Computed values

## Rh(111) with no preadsorbed species, band of the rock of CH3 bonded to C (mixed with the wag of CH2 bonded to C and Zn; the 2nd highest in wavenumber of 4 such; one mode per cell) at the reacting site after the step ZnEt2 → ZnEt* + Et*, cell covering 1.0 square nanometres
rev-vdW-DF2 results
remark: such values missed their lab check in r2SCAN+rVV10; the product may have lower forms
harmonic vibrational frequency: 1106 cm⁻¹

## copper (space group Fm-3m), Mn_Cu–Mn_Cu defect pair, supercell with 108 lattice sites
RPBE on rescaled r2SCAN geometries results
remark: the same calculation in r2SCAN missed its lab check on indium's pairs in Cu and Ag
E_bind for the most energetically favourable geometry found (positive if bound): 0.042 eV

## protonolysis channel of the gas-phase SnCl4 + HN(CH3)2 reaction leading to Sn(N(CH3)2)Cl3 + HCl
ωB97X-D3(BJ) results
ΔS_rxn at 298 K and 1 bar: -5.8 J/(mol K)
zero-point energy difference (products minus reactants): -13.0 kJ/mol

## ordered In0.125Al0.875N (space group Cm), vanadium at the In position, ordered alloy
r2SCAN results
d_min(V–N), q = +2: 1.84 angstrom
displacement of V from the lattice site in charge state +2: 0.02 angstrom
d_min(V–N), q = +1: 1.89 angstrom
displacement of V from the lattice site in charge state +1: 0.04 angstrom
d_min(V–N), q = 0: 1.97 angstrom
displacement of V from the lattice site in charge state 0: 0.04 angstrom

## SiI3* → SiI2* + I* on Co/Si-terminated CoSi2(110)
optB88-vdW//rev-vdW-DF2 results
remark: the same calculation in rev-vdW-DF2 missed its lab check; no saddle, as the path falls straight to the products
activation energy along the proposed path, from the adsorbed reactant: 0.14 eV

## amorphous gallium-zinc oxide (1:5 Ga:Zn), O atom (neighbours Zn at 1.90 Å (which has 4 O), Zn at 1.96 Å (4 O), Zn at 1.97 Å (4 O), Zn at 2.03 Å (4 O)), non-defective cell, melt-quench realization 4, spectrum broadened by 1 eV, photon energies calibrated using the experimental ZnO peak
LAK with a full core hole on r2SCAN geometries results
remark: not checked against measurements; a learned potential made the glass
peak absorption cross section at the oxygen K edge (1st peak out of 3): 0.90 Mb
O K-edge XAS peak cross-section (peak 2 of 3): 0.82 Mb
O K-edge NEXAFS cross section at the 3rd of 3 maxima: 0.83 Mb

## bare anatase-phase TiO2 (101) substrate, C atom (bonded to 3 H and Si; one of 2 alike) of intact adsorbed SiMe2(NMe2)2, 0.86 nm⁻² coverage
r2SCAN+rVV10 results
bonded C–H distance: 1.09 angstrom
bonded C–Si distance: 1.86 angstrom
height h above the top non-H atom of the adsorbate-free slab: 2.4 angstrom

## second intermediate in the aqueous cleavage of the Si-N bond of Si(NH2)2(OH)-NH2 (a cluster model of silicon nitride) by OH⁻ with N(CH3)4⁺, 3 further explicit waters, etchant at 1 mol/L, its parts already together, associative path; at this point: adduct
ωB97M-V/SMD//B3LYP-D4 results
Si(central)–N(leaving) Wiberg index: 0.32
central Si atomic charge (IAO): 1.76 e
IAO-derived partial atomic charge on the N being displaced: -0.77 e